Crystal & Symmetry & System & Theory & Result \\
\hline
As2Ti6Zn(10-10) surface & P-62m, hexagonal & film thickness 5.9 Å & r2SCAN & surface energy per unit area 2.05 J/m2 \\
Pt2Te & P63/mmc & - & HISS & computed electronic band gap 0.00 eV \\
Ni3Pt & I4/mmm, tetragonal & neutral V_Ni (site 3 of 3), 32-atom host supercell & r2SCAN & mean outward NN displacement Δr around the defect -0.020 angstrom; largest host-atom relaxation distance 0.039 angstrom \\
AgCu6In & P-6m2, hexagonal & neutral V_Cu (site 1 of 2), relative to the pure elements, supercell of 24 atoms & r2SCAN & formation energy 0.69 eV \\
Mg3Pd2PtY3 & P31m, trigonal & - & PBEsol & electronic density of states near the Fermi level (within about 0.4 eV) 0.724 states/eV per atom \\
AlCa6Mg5 & C2/m, monoclinic & Sn_Mg (site 1 of 3), 1 out of 10 & rev-vdW-DF2 & electronic density of states near the Fermi level (within about 0.4 eV) 0.704 states/eV per atom \\
GeHfO3(11-20) surface & R3m, rhombohedral & film thickness 8.6 Å & HSE06 & average distance from each atom to its closest neighbor 1.883 angstrom; z_max − z_min of the slab's atomic positions 10.14 angstrom; shortest nearest-neighbor distance 1.789 angstrom \\
As2Au4Ba(010) surface & C2/m, monoclinic & film thickness 13.2 Å & r2SCAN & surface energy per unit area 0.68 J/m2 \\
Al4CaIr2Rh & R-3m, rhombohedral & Ru_Ir, dopant: Ru, 12.5% & r2SCAN & lattice constant a 4.200 angstrom; c-axis lattice parameter 26.28 angstrom; doped-site bond distance d_avg, averaged over the 10 nearest neighbours 2.692 angstrom; relative change in volume per atom 0.065 % \\
Sr3In11 & C2/m & Ge substituting for In (10-fold site), 1 in 22 & PBEsol & substitution energy E_sub 0.26 eV \\
CsCl-type AlIr & - & Pb_Al, dopant: Pb, 3.12% & r2SCAN & lattice constant a 3.007 angstrom; doped-site bond distance d_avg, averaged over the 8 nearest neighbours 2.687 angstrom; relative change in volume per atom 1.399 % \\
ordered Mg0.5Zn0.5O(100) surface & Pmmn, orthorhombic & film thickness 9.0 Å & r2SCAN & E_vac − E_VBM 5.00 eV \\
CoNiPt2 & Pmm2, orthorhombic & neutral Pt_Ni, 32-atom host supercell & r2SCAN & electronic density of states near the Fermi level (within about 0.4 eV) 0.912 states/eV per atom; degree of spin polarisation around EF -59.42 %; cell spin magnetic moment 28.53 μ_B; largest atomic spin magnetic moment 2.185 μ_B \\
Al2As2InSb(100) surface & I-4m2, tetragonal & film thickness 6.3 Å & r2SCAN & electron affinity (EA) 4.75 eV \\
EuHBr & P4/nmm & - & PET-OMat-S (machine-learned potential) & bulk elastic modulus 24 GPa \\
Sc4Ru3Si & P4/mmm & (110) surface, 11.4 Å film & PBEsol & surface energy per unit area 1.93 J/m2 \\